{"formula": "the reaction ZrF4* + SiH3* → ZrF3* + SiH3F* on Si-terminated ZrSi2(021) (axes c < a < b)", "xc": "r²SCAN+rVV10//rev-vdW-DF2", "remark": "the same calculation in rev-vdW-DF2 missed its lab check; the saddle is only one stage's, and another may be higher; DFT didn't follow the whole path", "activation barrier with respect to the separately adsorbed reactants [eV]": 1.38}
{"formula": "bare Rh(111)", "case": "band of the Co-C stretch of C bonded to Co, O and three Rh (mixed with the skeletal bend at Rh bonded to C, O and 9 Rh; the lower in wavenumber of 2 such; one mode per cell) at the reacting site after the step CoCp(CO)2 → Co(C5H5)(CO)* + CO*, 1.0 nm² cell", "xc": "DFT (PBEsol)", "remark": "not checked against measurements; the product may have lower forms", "IR intensity per cell with the field normal to the surface [km/mol]": 2.0}
{"formula": "cristobalite-like germanium(IV) selenide", "sg": "I-42d", "case": "Pt replacing Ge", "xc": "DD-RSH-CAM", "remark": "spin-orbit coupling matters here, and is left out; less sure for a partly filled d or f shell", "(-/2-) double acceptor level above the valence band [eV]": 1.92, "(-/2-) double acceptor level below the conduction band [eV]": 0.93, "(2-/3-) triple acceptor level above the valence band [eV]": 2.51, "(2-/3-) triple acceptor level below the conduction band [eV]": 0.34}
{"formula": "transition structure for formation of GeH3Cl and AlH(CH3)2 via gas-phase ligand exchange of GeH4 with Al(CH3)2Cl", "case": "S = 0 pathway", "xc": "ωB97X-D3(BJ)", "interatomic distance R(Al-H) of the incipient bond [Å]": 1.67, "MBO of the forming Al–H bond": 0.52}
{"formula": "the aqueous cleavage of the Si-O bond of Si(OSiH3)F2-OSiH3 (a cluster model of SiO2) by acid hydrolysis with H3O⁺", "case": "1 further explicit water, etchant at 1 mol/L, associative path", "xc": "ωB97M-V/SMD//B3LYP-D4", "remark": "this method missed its lab check; with so few waters the separated reactants lie too high, so the etchant seems too reactive", "TS3 electronic energy (H transfer, vs. free reactants) [kJ/mol]": 36.4, "electronic energy of the fourth intermediate (an adduct) with respect to the isolated reactants [kJ/mol]": 17.5, "electronic energy of the fifth intermediate (adduct) relative to the separated reactants [kJ/mol]": 17.5, "electronic energy ΔE of transition state 4 (Si–O bond rupture) referenced to the free reactants [kJ/mol]": 20.4, "electronic energy of the post-reactive complex measured from the reactants at infinite separation [kJ/mol]": -4.1}
{"formula": "wurtzite zinc(II) oxide", "case": "pair made of Mg replacing Zn and Si replacing Zn, charge +2, Cs symmetry, local vibrational mode: the 4th highest of 9 found about its light atoms, mostly of atoms other than the defect's Si and Mg", "xc": "DFT (r2SCAN)", "remark": "its lab check passed, but had no case like this; further local modes may be missing", "harmonic vibrational wavenumber [cm⁻¹]": 772}
{"formula": "interstitial Ir atom in hydrogenated amorphous carbon (a-C:H) containing 36 at.% H", "case": "q = 0, mean over supercells", "xc": "HSE06 on r²SCAN geometries", "remark": "not checked against measurements; the glass is a bond-switching model; charge or spin leaves the guest in some cells; a saddle is unconfirmed; a lower path may be missing", "activation barrier for moving 10 Å from the ground-state site [eV]": 3.55}
{"formula": "a-Ga-Zn-O (cation ratio Ga:Zn = 1:1)", "case": "O atom (bonded to 2 Ga and 2 Zn; 3.24 Å from the defect) at an O vacancy holding two H (charge +2; as one H on metal and a hydroxyl; the missing O was bonded to 2 Ga and 1 Zn; nearest metals Ga at 1.8 Å, Zn at 2.2 Å, Ga at 2.9 Å, Zn at 3.1 Å and Ga at 3.2 Å)", "xc": "DFT (r2SCAN)", "remark": "such values missed their lab check; a learned potential made the glass; the sign means little, as η is near 1", "¹⁷O QCC (C_Q) [MHz]": 3.93, "quadrupolar asymmetry parameter η_Q": 0.96}